Simulation summary

r2SCAN gives Na5SiP3 in P21/c a formation energy of -0.55 eV per atom.

r2SCAN predicts that FeGa in Pmna has a net magnetic moment of 0.00 μB per atom.

r2SCAN predicts that a (010) slab of Ga5Ni3Zr2 in Cmc2_1 (spin-paired calculation) has a surface energy of 1.48 J/m².

r2SCAN predicts that orthorhombic perovskite CaIrO3 has a largest atomic moment of 0.46 μB and a size of the spin polarisation at Fermi level of 82 %.

HSE06 gives CsLiCl2 in C2/c a calculated least direct gap of 6.53 eV and a calculated band gap with spin-orbit coupling of 6.51 eV.

the RPA on formation and cohesion (on r²SCAN's orbitals) predicts that Al2Nb3 in I4/mmm has a formation energy by the RPA of -0.205 eV per atom and a cohesive energy by the RPA of 5.67 eV per atom.

AFQMC on cohesion (against r²SCAN+rVV10) predicts that HgSe2Zn in R3m has a correction by AFQMC to the cohesive energy of -0.13 eV per atom.

r2SCAN predicts that Ho4NiRh3 in Pmmm has a density of 11.14 g/cm³, an energy above competing phases of 17 meV/atom and a states at Fermi level of 0.50 per eV per atom.